Calculated properties

When a substrate-free ultrathin film of anatase-type TiO₂ (parent space group I41/amd, (101) orientation, 6 cation layers) (bare 2×1 supercell of 39 Å² with 1 Sr substituting for Ti and 1 O vacancy, dopants in cation layer 2 from the surface) is calculated with r2SCAN on r2SCAN+rVV10 geometries (remark: not checked against measurements), the solution energy (taking up rock-salt SrO and giving off rutile TiO2) is 0.751 eV per Sr and the change in vacuum-level discontinuity on dopant incorporation (surface near the dopants minus remote surface) is 0.29 eV. We ran DFT (r2SCAN) on a substitutional Zn dopant neighboring a substitutional Zn dopant in diamond cubic Si (total magnetic moment 1 μB for q = -1 and 0 μB for q = -2) (remark: depends on the cell's size; such barriers missed their lab check, and real ones can be far lower) and found that its Marcus barrier for conduction-band electron capture by the -1 charge state is 0.80 eV and its non-radiative hole-capture barrier by Marcus theory, starting from charge state -2 is 2.14 eV. When a substitutional La impurity at the Hf site in tetragonal HfO₂ is calculated with DFT (r2SCAN), the magnitude of the La displacement from its lattice site for defect charge +1 is 0.09 angstrom. When SiH₃CH₃(ads) → SiH₂CH₃(ads) + H(ads) on NbSi₂(101̄2) (Si termination, Br precoverage 6.5 nm⁻²) (in-plane cell area 1.53 nm²) is calculated with harmonic transition-state theory on rev-vdW-DF2 (remark: this method missed its lab check on clean surfaces' barriers; the surface itself rearranges; an adsorbed state may be short-lived), the log10 of the forward rate coefficient in s⁻¹ at 200 °C is 5.1, the log10 of the forward rate coefficient in s⁻¹ at 300 °C is 6.1 and the log10 of the forward rate coefficient in s⁻¹ at 400 °C is 6.8. We ran HSE06 ΔSCF on r2SCAN geometries on C on B's site next to Si on B's site in h-BN [P63/mmc] (at the measured lattice, charge 0, atom: Si with 3 N at 1.75 to 1.82 Å, part of the defect) (remark: such values missed their lab check; the frozen core may make Si's shifts 10 to 20% too large; less sure, as charge may have moved towards the hole) and found that its Si 2p BE shift referenced to the silicon-on-boron defect with charge +1 is -3.42 eV. When the reaction O-H* + ZrCp(NMe2)3 → O-Zr(C5H5)(NMe2)2* + HNMe2 (first ligand exchange) on amorphous InGaZnO₄ with 6.9 × 10¹⁴ OH groups/cm² (in-plane supercell area of 1.16 nm²) is calculated with r2SCAN+rVV10 (remark: one patch of a glass that a learned potential made), the ε_HOMO of the starting slab relative to the vacuum level is -5.87 eV, the pre-reaction slab LUMO (vs. vacuum) is -4.00 eV, the transition-state shift in the cell's outward dipole with respect to the surface before the reaction step is 0.35 e Å and the Hirshfeld atomic charge q of the O reaction center at the transition state is -0.37 e. We ran DFT (PBEsol) on Zr randomly substituted for Ta in cubic Ta [Im3̄m, #229] (12.0 defects per 100 lattice sites) and found that its r.m.s. atomic displacement √⟨u²⟩ relative to the lattice sites is 0.07 angstrom and its ε₁,max over all cells, relative to the perfect crystal at equal volume, ±2 points is 0.4 %. When an O atom (bonded to 2 In, 1 Ga and 1 Zn at 1.82 to 2.25 Å) in amorphous InGaZnO_x (In/Ga/Zn molar ratio 5/1/6) (defect-free, melt-quenched sample 6) is calculated with r2SCAN with semicore states (remark: such values missed their lab check; a learned potential made the glass), the electric quadrupole coupling constant C_Q of the O-17 nucleus is 3.48 MHz. We ran optB88-vdW//rev-vdW-DF2 on the reaction Ru(EtCp)(dmpd)* → Ru(dmpd)* + (EtCp)* on Ru(10-11) (dmpd: 2,4-dimethylpentadienyl) (remark: the same calculation in rev-vdW-DF2 missed its lab check; a lower path, on which other bonds change too, may exist; DFT didn't follow the whole path) and found that its ETS − EIS, with the adsorbed reactant as initial state is 1.29 eV and its transition-state level on the energy profile, with the gas-phase reactant as zero is -0.46 eV. When a substitutional Rh impurity at the Ga site in monoclinic Ga₂O₃ (gallium site having 6 oxygen neighbours, mean distance 2.00 Å, excess of spin-up over spin-down worth 2 μB at charge +2 and 1 μB at charge +1) is calculated with DD-r2SCAN + one-dimensional multiphonon theory with HSE06 coupling (remark: the host also self-traps holes; the repulsion is overstated; such values missed their lab check badly, and real capture can be far faster), the hole capture cross-section σp at 300 K via direct multiphonon emission, defect charge q = +1 before capture is 4e-21 cm². When an O vacancy in amorphous In-Y oxide (In:Y = 5:1) (11 sampled sites that can trap electrons, Fermi level at the conduction band minimum) is calculated with DD-PBE0 (remark: a learned potential made the glass; not checked against measurements), the share of sites most stable in charge state +2 is 55 % and the share of sites most stable in charge state 0 is 45 %. When Hf₀.₅Zr₀.₅O₂ (Pca2₁) doped with Sn at 6.25% of the cation sublattice ((111) film, -2% biaxial strain, one Hf₁₅Zr₁₅Sn₂O₆₄ SQS) is calculated with DFT (PBEsol) (remark: not checked against measurements), the average clamped static dielectric constant is 22.6, the low-frequency dielectric constant along the growth direction at constant strain is 23.9, the mean high-frequency relative permittivity is 5.33, the εaa(0) at fixed strain, a being the long axis is 19.9, the low-frequency dielectric constant along [010], clamped cell is 24.2 and the ε33^S (static, polar axis c) is 23.8. When an Ag interstitial in cubic Sc₂O₃ [Ia3̄, #206] (chemical potentials referenced to the elemental phases) is calculated with rev-vdW-DF2 with HSE06 band edges (remark: a lower state may be missing; not checked against measurements), the formation energy ΔEf with the Fermi level at the center of the bandgap is 4.45 eV and the favored charge state for the Fermi level at the gap center is 1 e. When the reaction NiCpN* → NiN* + (Cp)* on Al-terminated Ni2Al3(10-11) is calculated with RPBE//rev-vdW-DF2 (remark: this method puts whole depositions too far uphill), the reaction energy with each species adsorbed separately is 0.68 eV. We ran RPBE//rev-vdW-DF2 on Co(CO)₄ on Co/Si-terminated CoSi(100) in the presence of preadsorbed CO (3.4 × 10¹⁴ cm⁻²) (in-plane cell area 1.17 nm²) (remark: the same calculation in rev-vdW-DF2 missed its lab check on clean surfaces; it may split as it lands) and found that its adsorption energy E_ads (negative = bound) is -0.84 eV. When the etch step (*CH2)2(*O)SiF + HF(g) + NH3(g) → (*CH2)2SiF2 + *OH + NH3(g) (HF breaking the Si-O back bond, with NH3 as the proton's relay; CH2 in place of two of the site's O neighbours) on hydroxylated (101) face of α-cristobalite (SiO₂) bearing 4.9 Q³ silanols per nm² (simulation cell of 1.63 nm²) is calculated with RPBE//r2SCAN+rVV10 (remark: r2SCAN+rVV10 missed its lab check on barriers), the energy barrier from the adsorbed reactants to the transition state is 2.06 eV, the relative TS energy (separated reactants = 0) is 1.05 eV and the reverse barrier height measured from the adsorbed product state is 0.66 eV. We ran RPBE on rescaled r2SCAN geometries on a single H atom inserted into amorphous Ta₄N (avg. over cells, w/o ZPE) (remark: not checked against measurements; a learned potential made the glass) and found that its energy change per atom on dissolving from H₂ gas into the most stable site is -0.36 eV. When an O atom (bonded to 1 In and 2 Ga; 3.67 Å from the defect) at an O vacancy (charge +2; the missing O was bonded to 3 Ga; nearest metals Ga at 1.8 Å, Ga at 2.1 Å, Ga at 2.8 Å, In at 3.1 Å and Ga at 3.5 Å) in a-InGaO (In:Ga = 1:2) is calculated with LAK on r2SCAN geometries (remark: such values missed their lab check; a learned potential made the glass), the electric quadrupole coupling constant C_Q of the O-17 nucleus is 4.45 MHz. When an interstitial Cr impurity in hydrogenated silicon carbonitride dielectric (amorphous SiCN:H, [H] = 39 at.%) (charge +3, Fermi level at the gap centre, ⟨lowest-energy site⟩ averaged over the simulation cells) is calculated with r2SCAN+rVV10 on r2SCAN geometries (remark: not checked against measurements; the glass is a bond-switching model; the glass settled further in some cells), the solution energy referenced to bulk Cr is 5.98 eV and the solution energy relative to a free chromium atom is 2.23 eV. We ran rev-vdW-DF2 on solid Ca(C5Me5)2(thf)2 (molecular crystal, SG C2/c, 4 f.u./primitive cell, hypothetical packing modeled on the Sr analog) and found that its mean Ca–O bond distance is 2.471 angstrom, its mean Ca–C bond distance is 2.731 angstrom, its shortest intermolecular d(C···H) is 2.43 angstrom, its closest intermolecular H···H contact is 2.12 angstrom and its closest intermolecular C···C contact is 3.33 angstrom. When a C self-interstitial neighboring a substitutional Sc impurity at the Si site in 4H-SiC (global-minimum configuration found for each charge state) is calculated with DFT (r2SCAN) (remark: not checked against measurements), the (0/-) defect level above the top of the valence band is 1.69 eV, the pressure coefficient of ε(0/-1) − EV is 1 meV/GPa and the d(EC − ET)/dp, 0/-1 level is 2 meV/GPa. When an O atom (bonded to 2 Ga and 1 Zn; 3.23 Å from the defect) at an O vacancy (charge +2; the missing O was bonded to 2 Ga and 1 Zn; nearest metals Ga at 2.5 Å, Zn at 2.7 Å, Ga at 2.7 Å, Ga at 2.9 Å and Ga at 3.1 Å) in amorphous InGaZnO_x (In/Ga/Zn molar ratio 1/2/1) is calculated with LAK on r2SCAN geometries (remark: such values missed their lab check; a learned potential made the glass), the electric quadrupole coupling constant C_Q of the O-17 nucleus is 5.14 MHz. We ran RPBE-D3//r2SCAN+rVV10 on ClF3 adsorbed on hydroxylated bixbyite In2O3(111), with 3.4 bridging OH per nm² (coverage 0.56 per nm², reacted: split into OFCl (with O from the surface, unbound) and 2 × F (on In), 2 Cl-F bonds opened) (remark: not checked against measurements; other products may be lower) and found that its reactive adsorption energy from the gas (negative if exothermic) is -2.47 eV. We ran DFT (PBEsol) on S diffusion along the coincidence interface of Ir(111) with N-terminated TiN(111) (matched at 16:13 surface cells, rotated by 13.9°, TiN strained by 0.8% and 0.8%) (remark: the same calculation in r2SCAN missed its lab check; an idealized interface) and found that its energy difference between substitutional S and the most stable state of S there is 0.34 eV, its E(S_Ir + V_Ir pair) − E(most stable S state there) is 1.13 eV and its energy of the S interstitial/interstitialcy relative to the lowest-energy S configuration there is 0.00 eV. When Sc/W co-substituted Pca2₁ Hf₀.₅Zr₀.₅O₂ (Sc on 12.5% of cation sites, W on 6.25% of cation sites) (no applied stress, random alloy modelled by one Hf₁₃Zr₁₃Sc₄W₂O₆₄ SQS, single-domain, axis convention: 1 the longest axis, 3 parallel to P on the fluorite-referenced branch) is calculated with r2SCAN+rVV10 (remark: not checked against measurements), the d33 is -2.6 pm/V, the d31 is -5.2 pm/V, the d32 is -2.5 pm/V, the d15 is -4.9 pm/V, the d24 is 7.0 pm/V and the film piezoelectric modulus d33,f under substrate clamping, along c is -4.71 pm/V. When the reaction Ni(CH2CHCH)* → Ni* + CH2CHCH* on Ni-terminated δ-Ni2Si(100) (axes b < a < c) precovered with 8.6 SiCl per nm² (in-plane cell area 1.05 nm²) is calculated with RPBE//rev-vdW-DF2 (remark: the layer rearranges into a lower form than its reference; the surface itself rearranges; the layer rearranges into a higher form than its reference, and a lower one may exist; the layer has a lower arrangement that the search missed; the barrier may be far too high, as the path may not begin at the reactant's lowest pose; the saddle has no imaginary mode on a rigid slab), the reverse activation barrier from the separately adsorbed products is 0.74 eV. When Ti–O bond cleavage in Ti(OH)₃-OTi(OH)₃ (a cluster model of TiO₂) by H₃PO₄ in aqueous solution (1 further explicit water, etchant at 1 mol/L, an alternative to the lowest path found, a path on which the metal first binds the new group) is calculated with ωB97M-V/C-PCM//B3LYP-D4 (remark: this method missed its lab check; the metal has fewer neighbors than in many solids, so may react far more easily than its film; the metal may hold too few waters; ωB97M-V's barriers on metals are below measured ones; forms with a further bridge, which can be much lower, were left out), the activation free energy at 25 °C (largest rise from the reactants or any earlier minimum) is 57.8 kJ mol⁻¹. We ran r2SCAN+rVV10 on the reaction Si-O + HBr → Si-Br + H-O of one molecule with one Si-O bond in SiOₓ glass (x = 1.75, simulated as Si₄₀O₇₀) (at one 1.65 Å bond picked for a low transition state, with the attacked Si bonded to 3 O and 1 Si, and the leaving O to 2 Si at an angle of 135° to the bond, before the molecule comes) (remark: the glass is a bond-switching model) and found that its Bader charge on Si at the site of attack is 2.45 e and its leaving O Bader charge is -1.64 e. When an O atom (bonded to 1 Ga and 2 Zn; 2.56 Å from the defect) at interstitial H (charge -1; as H on metal; nearest metals Zn at 1.6 Å, Zn at 1.8 Å, Ga at 3.2 Å, Ga at 3.4 Å and Zn at 3.5 Å) in a-GaZnO (Ga:Zn = 1:2) is calculated with HSE06 on r2SCAN geometries (remark: such values missed their lab check; a learned potential made the glass; usually not the lowest form at this charge; includes a lasting rearrangement of the glass), the electric quadrupole coupling constant C_Q of the O-17 nucleus is 4.60 MHz. When an O atom (bonded to 4 In; 2.88 Å from the defect) at an O vacancy holding one H (charge +1; as H on metal; the missing O was bonded to 4 In; nearest metals In at 2.0 Å, In at 2.0 Å, In at 2.3 Å, In at 3.6 Å and In at 3.6 Å) in amorphous InGaZnO_x (In/Ga/Zn molar ratio 5/1/3) is calculated with DFT (r2SCAN) (remark: such values missed their lab check; a learned potential made the glass), the electric quadrupole coupling constant C_Q of the O-17 nucleus is 3.43 MHz and the EFG asymmetry parameter η is 0.36. When a bilayer of boron phosphide on MoSSe (Se-Mo-S from the bottom) sliding from AbA Bc to AbA Ca stacking (sites labeled bottom to top, uppercase for anions and lowercase for cations, strained to the same lattice parameter) is calculated with r2SCAN+rVV10 (remark: not checked against measurements; only one of the two stackings is stable, so it can't switch), the change in the potential step ΔV = V(vacuum above) − V(vacuum below) is -9.0 mV and the switchable 2D polarization (half the absolute change in out-of-plane dipole moment per unit area) is 0.040 pC/m. We ran RPBE//rev-vdW-DF2 on HCOO adsorbed on Rh(100) (remark: the same calculation in rev-vdW-DF2 missed its lab check) and found that its formation energy (gas-phase references: H₂O, CH₄, H₂) is 1.84 eV.